| crystal | space group | case | expt. | theory | remark | result |
|---|---|---|---|---|---|---|
| LiFeO2 (lithium iron(III) oxide) | P63mc | +0.75% biaxial strain parallel to (0001) | unstrained LiFeO2 (tetragonal, I41/amd): ordered moment 4.5 μB (for Fe, 77 K) | DFT-PBE | not the ground state | spin polarisation near the Fermi level 10.51 %; largest spin moment on one atom 3.883 μB; energy relative to the unstrained cell 0.661 meV/atom; mean in-plane stress, positive in tension 2.045 GPa |
| Cd7S4Se3 | R3m | - | - | optB88-vdW | - | formation energy -0.7 eV per atom |
| Cd5Se2Te3 | I-4m2 | - | CdSe0.4Te0.6 (alloy): band gap 1.32 eV (minimum of gap versus composition) | DFT-PBEsol | - | calculated band gap 0.4 eV |
| Sr2TiRuO6 | I4/m | - | - | DFT-r2SCAN | - | net magnetic moment 0.2 μB per atom |
| La2ScLuO6 | P3m1 | - | - | HSEsol | - | calculated band gap 5.1 eV |
| TlPbI3 (thallium lead iodide) | Pm-3m | at a pressure of 2 GPa | - | PET-MAD-S 1.6 (machine-learned potential) | - | lowest optical phonon at the zone centre (negative if imaginary) -41.76 cm⁻¹ |
| Mg2ScPO2 | I4/mmm | at 4 GPa | - | SevenNet-0 (machine-learned potential) | - | volume 14 Å³ per atom |
| PtS (platinum(II) sulfide) | P42/mmc | -2% biaxial strain parallel to (001) | - | GFN1-xTB (tight binding) | doubtful: it relaxed to a cell whose proportions differ from the given one's by over 8%; without LO-TO splitting | highest zone-center phonon frequency 364 cm⁻¹ |